DFT results

MgHgTeSe (space group Cm) | r2SCANh (remark: doubtful: it includes the strain energy of another functional's geometry) | energy of mixing from MgHgSe2 and MgHgTe2 in the Cm structure: -8.639 meV/atom